Simulation summary

Compound & Space group & Case & Functional & Remark & Result \\
\hline
Ba$_6$Sn$_2$NBr & I4/m & - & r2SCAN meta-GGA & - & heat of formation -1.00 eV/atom \\
L12 TaIr$_3$ & - & spin-orbit: if heavy & Ziman's formula (on r²SCAN's electron-phonon coupling, with PBEsol's spin-orbit correction) & - & phonon-limited TCR at room temperature (r2SCAN, including any SOC correction) 0.363 % per K \\
Cu$_6$TiSi$_2$S$_9$ & Imm2 & - & r²SCANh & - & net magnetic moment μ 0.00 μB/atom \\
AgCuSb2Se4 & C2/c & - & HSE06 hybrid DFT & - & theoretical E$_{gap}$ 1.45 eV \\
Rb$_2$ZrF$_5$ & P4/mmm & - & r²SCAN+rVV10 & the magnetic order is undecided & net magnetic moment μ 0.12 μB/atom \\
ScVC$_2$ & Pnma & - & phonons alone in r²SCAN, at 300 K & - & electron λ$_{mfp}$ (300 K, r2SCAN, any SOC correction applied) 5.9 nm; electron-phonon resistivity ρ$_e$-ph at room temperature 39.46 uOhm cm \\
K$_4$CuIn$_5$Se$_{10}$ & Cc & - & HSE06 hybrid DFT & - & theoretical E$_{gap}$ 2.48 eV \\
Ta$_5$CN$_4$ & P$\bar{6}$m2 & - & r2SCAN meta-GGA & - & square root of the Fermi-surface average of v_F² 4.63 10⁵ m/s; ω$_p$,a 4.04 eV; ω$_p$,b 4.04 eV; c-axis plasma frequency 0.91 eV \\